DFT results

With r²SCAN+rVV10, we obtain for rhombohedral Pt2S3 [R-3m, no. 166] an E_f of -0.4 eV atom⁻¹.
Calculations on Sc7Ge2Te2 [Imm2] with r²SCAN+rVV10 yield an E_f of -0.9 eV atom⁻¹.
Calculations on ScVO4 [P2/c] with HSE06 hybrid DFT yield an E_f of -2.9 eV atom⁻¹.
Calculations on rhombohedral In3Au6Cu [R-3, no. 148] with r2SCAN meta-GGA yield an E_f of -0.1 eV atom⁻¹.
With DFT-LDA, we obtain for orthorhombic AlSr3Sb3 [Cmce, no. 64] an E_f of -0.9 eV atom⁻¹.
Calculations on tetragonal ZnRh23Nb8 [P4/mmm, no. 123] with r2SCAN meta-GGA yield an E_f of -0.6 eV atom⁻¹.
With r²SCAN+rVV10, we obtain for tetragonal ReKO4 [I4_1/a, no. 88] an E_f of -2.1 eV atom⁻¹. Experiment gives it a formation enthalpy of -1097 kJ/mol (298 K).
Calculations on calcite-type InBO3 with r2SCAN meta-GGA yield an E_f of -2.3 eV atom⁻¹.
With r²SCAN+U, we obtain for rhombohedral Sn3NiLi2O8 [R-3m, no. 166] an E_f of -1.9 eV atom⁻¹.
With HSE06 hybrid DFT, we obtain for monoclinic InCu31Ba16O32 [C2/m, no. 12] an E_f of -1.4 eV atom⁻¹.
Calculations on tetragonal ordered ZnGe0.5Si0.5P2 [I-4, no. 82] with r2SCAN meta-GGA yield an E_f of -0.3 eV atom⁻¹.
With r2SCAN meta-GGA, we obtain for monoclinic Al4Fe3Mn2 [C2/m, no. 12] an E_f of -0.2 eV atom⁻¹.
Calculations on In7Ga25N32 [P-43m] (no spin) with r²SCANh yield an E_f of -0.5 eV atom⁻¹.
With r2SCAN meta-GGA, we obtain for Pt17Zn4Sb2S [P4mm] (no spin) an E_f of -0.3 eV atom⁻¹.
With r2SCAN meta-GGA, we obtain for monoclinic Sc8C2N3 [C2/m, no. 12] an E_f of -1.3 eV atom⁻¹.
Calculations on Nb3Te4Se2 [C2/m] with r²SCAN+rVV10 yield an E_f of -0.7 eV atom⁻¹.
With optB88-vdW, we obtain for rhombohedral Sb4TeS2 [R-3m, no. 166] an E_f of -0.1 eV atom⁻¹.
Calculations on tetragonal InBi2O4F [P4/mmm, no. 123] with r2SCAN meta-GGA yield an E_f of -1.6 eV atom⁻¹.
Calculations on monoclinic AgHoBaS3 [C2/m, no. 12] with HSE06+D3 yield an E_f of -1.9 eV atom⁻¹.
Calculations on trigonal ZrHf5Sr24O36 [P-3, no. 147] with r²SCAN0 yield an E_f of -3.2 eV atom⁻¹.
With r²SCAN+rVV10, we obtain for trigonal Hf2YN3 [P-3m1, no. 164] an E_f of -2.0 eV atom⁻¹.
Calculations on orthorhombic ZnCu3Ti [Cmcm, no. 63] with r²SCAN+rVV10 yield an E_f of -0.1 eV atom⁻¹.
Calculations on Li3CrV2O6 [C2/m] with r²SCAN+U yield an E_f of -2.5 eV atom⁻¹.
With r2SCAN meta-GGA, we obtain for monoclinic Ni2Sb3Te [Pm, no. 6] an E_f of -0.2 eV atom⁻¹.
Calculations on cubic Pb15AsSe16 [Im-3m, no. 229] (spin-unpolarized) with r²SCAN+rVV10 yield an E_f of -0.6 eV atom⁻¹.
Calculations on K2NiF4-type Rb2ZnF4 [I4/mmm] with HSE06 hybrid DFT yield an E_f of -2.7 eV atom⁻¹.
Calculations on tetragonal HfBaN2 [P4/nmm, no. 129] with GGA-PBEsol yield an E_f of -1.4 eV atom⁻¹.
Calculations on Zr2Ni2GaSb [R3m] with r²SCAN+rVV10 yield an E_f of -0.8 eV atom⁻¹.
With r2SCAN meta-GGA, we obtain for GdRu2Si [Cmcm] an E_f of -0.6 eV atom⁻¹.
Calculations on monoclinic Sn7Be16RhGe8As32 [P2, no. 3] with HSEsol yield an E_f of -0.2 eV atom⁻¹.
Calculations on trigonal Ir3Si2 [P-3m1, no. 164] with r2SCAN meta-GGA yield an E_f of -0.7 eV atom⁻¹.
With vdW-DF3-opt2, we obtain for monoclinic AlGa2Te3 [C2/m, no. 12] an E_f of -0.3 eV atom⁻¹.